DFT (PBEsol) predicts that Ru3ZnAl4 [Pmmm] has a volume of 13 Å³ per atom.
DFT (PBEsol) predicts that MoSi$_5$Sn$_6$ [P3m1] has a volume of 27 Å³ per atom.
DFT-LDA gives MgHg$_4$SSe$_4$ [R3m] a volume of 27 Å³ per atom.
r2SCAN meta-GGA gives Ti2CuPd5 [I4/mmm] (-3.6% biaxial strain in the (001) plane) a volume of 14 Å³ per atom.
DFT (PBEsol) gives Al5PSb4 [I-4] a volume of 27 Å³ per atom.
vdW-DF-cx gives zincblende SiGe a volume of 22 Å³ per atom.
r2SCAN+SOC gives Zr3CN [R-3] a volume of 15 Å³ per atom.
r2SCAN meta-GGA gives MgZn$_4$SSe$_4$ [I$\bar{4}$m2] (+2% [001] uniaxial strain) a volume of 23 Å³ per atom.
PET-MAD-S 1.6 (machine-learned potential) gives HgCdSSe [R3m] a volume of 27 Å³ per atom.
r2SCAN meta-GGA predicts that TaMn$_4$Ru [F$\bar{4}$3m] has a volume of 12 Å³ per atom.
PET-OMat-S (machine-learned potential) gives Sr3YAl8 [P3m1] a volume of 23 Å³ per atom.
PET-OMat-S (machine-learned potential) gives SnSi$_2$ [I$\bar{4}$m2] (ε$_{biax}$ = +1% in the (001) plane) a volume of 25 Å³ per atom.
optPBE-vdW gives CaAuF$_5$ [P$\bar{1}$] a volume of 17 Å³ per atom.
HISS predicts that Ag$_2$B$_2$SeTe$_3$ [C2] has a volume of 23 Å³ per atom.
r2SCAN+rVV10 predicts that YIr$_2$Sn [I4/mmm] has a volume of 18 Å³ per atom.
r2SCAN meta-GGA gives YRu2Ga2C [P4/mmm] a volume of 15 Å³ per atom.